FePt5Ag2 in I4/mmm; r²SCAN; states at the Fermi level 0.48 per eV per atom
V4Mn3Rh in P4/mmm; r²SCAN; unscreened plasma energy of free electrons 4.27 eV; least unscreened plasma energy over polarisations 4.14 eV; lowest plasmon 12.10 eV; plasmonic quality −ε1/ε2 at 633 nm 0.04; sunlight absorbed by an opaque piece 41 %; daylight through a 10 nm film 22 %
Sc6Sb2TeSe3 in C2/m, 121Sb Mössbauer spectrum; r²SCAN; isomer shift against InSb (Sb) 1.53 mm/s; quadrupole coupling (Sb) 0.23 mm/s; field gradient Vzz (Sb) -0.52 ×10²¹ V/m²; field gradient's asymmetry (Sb) 0.07
LaZn2Al2 in I4/mmm; r²SCAN; interband ε2 (0.5 eV) 31; interband ε2 (0.75 eV) 29; interband ε2 (1 eV) 33; interband ε2 (1.25 eV) 31; interband ε2 (1.5 eV) 26; interband ε2 (2 eV) 24
La3In7 in Cmmm; r²SCAN; electrons per atom (filled shells, La 5d) 2.4; band centre from the Fermi level (filled shells, La 5d) -1.92 eV; electrons per atom (filled shells, La 4f) 0.1; band centre from the Fermi level (filled shells, La 4f) -1.15 eV; electrons per atom (filled shells, In 5s) 1.2; band centre from the Fermi level (filled shells, In 5s) -5.14 eV
BaPr2PtO5 in P4/mbm; HSE (remark: 4f levels left out); calculated band gap 3.70 eV
La3RuAg2 in P2/m; r²SCAN; states at the Fermi level 0.81 per eV per atom
SrIn2Ge in P2_1/m; r²SCAN; resistivity times mean free path along worst axis 83.8 ×10⁻¹⁶ Ω m²
Sm3InS6 in Pnnm; r²SCAN (remark: 4f levels left out); gap slope with pressure -27.1 meV/GPa; calculated gap slope with log volume 2.26 eV; calculated least direct gap slope with log volume 2.26 eV; hydrostatic bulk modulus 83.4 GPa
MnGeOTe in P2_1/m; r²SCAN; gap slope with pressure 19.2 meV/GPa; calculated gap slope with log volume -0.68 eV; calculated least direct gap slope with log volume -0.30 eV; log moment slope with log volume 0.21; hydrostatic bulk modulus 35.5 GPa
Tl2GeCl2F4 in C2/m; r²SCAN+rVV10; electrons per atom (filled shells, Ge 4p) 0.9; band centre from the valence band top (filled shells, Ge 4p) -5.13 eV; electrons per atom (filled shells, Cl 3p) 5.3; band centre from the valence band top (filled shells, Cl 3p) -1.98 eV; electrons per atom (filled shells, F 2p) 5.6; band centre from the valence band top (filled shells, F 2p) -3.53 eV
SrNiSn3 in Cmmm; r²SCAN; permittivity at 633 nm (ε1) 4.1; permittivity at 633 nm (ε2) 19